Computed values

When neutral antisite Nb on the Si sublattice (Nb_Si) (site 1 of 3) in trigonal NbTi2Si3C6 (space group P3m1) (48-atom cell) is calculated with r²SCAN, the mean outward shift of the defect site's first shell of neighbours is 0.112 Å and the largest shift of a host atom is 0.114 Å.
We ran r²SCAN on a neutral Ru vacancy (V_Ru) in hexagonal LaRu2Ga3 (space group P6/mmm) (36-atom cell) and found that its mean outward shift of the defect site's first shell of neighbours is 0.004 Å and its largest shift of a host atom is 0.148 Å.
When a neutral Fe vacancy (V_Fe) in orthorhombic TiFeSi (space group Pnma) (24-atom cell) is calculated with r²SCAN, the mean outward shift of the defect site's first shell of neighbours is -0.075 Å and the largest shift of a host atom is 0.158 Å.
We ran r²SCAN on neutral antisite S on the Ni sublattice (S_Ni) (site 1 of 2) in tavorite LiNiSO4F (32-atom cell) and found that its mean outward shift of the defect site's first shell of neighbours is 0.186 Å and its largest shift of a host atom is 0.416 Å.
We ran r²SCAN on a neutral Hf vacancy (V_Hf) (site 1 of 2) in hexagonal Hf4GaC2Se (space group P-6m2) (32-atom cell) and found that its mean outward shift of the defect site's first shell of neighbours is 0.123 Å and its largest shift of a host atom is 0.195 Å.
We ran PBEsol on neutral antisite Ru on the Cu sublattice (Ru_Cu) in hexagonal Ru2CoCu (space group P-6m2) (36-atom cell) and found that its mean outward shift of the defect site's first shell of neighbours is 0.006 Å and its largest shift of a host atom is 0.040 Å.
We ran r²SCAN on a neutral Ni vacancy in Ni4AuGa3 (space group P4/mmm) (32-atom cell) and found that its mean outward shift of the defect site's first shell of neighbours is -0.025 Å and its largest shift of a host atom is 0.135 Å.
When a neutral Ti vacancy (site 1 of 2) in HfNb2Ti3C6 (space group C2/m) (36-atom cell) is calculated with r²SCAN, the mean outward shift of the defect site's first shell of neighbours is 0.084 Å and the largest shift of a host atom is 0.102 Å.